At the r2SCAN molecular dynamics level, the recoil ejection of Ru from the surface of clean RuAl(110) surface (kick along the outward normal to the Ru atom, which has 4 Ru-Ru and 6 Ru-Al bonds to the surface and is outermost, 1.00 nm² cell at 0 K, one trajectory after a recoil of 7.863 eV) shows a maximum restoring force F_max on Ru of 2.69 eV/Å, an upward shift of the ruthenium atom where the force is largest of 1.18 Å, an off-normal flight angle at the point of Ru escape of 0 deg, a kinetic energy of the outgoing ruthenium atom transverse to the surface normal as it comes free of 0.00 eV, a substrate kinetic energy as the ruthenium atom escapes from the surface of 0.38 eV and a max atomic displacement (slab atoms, at the time of Ru escape) of 0.16 Å.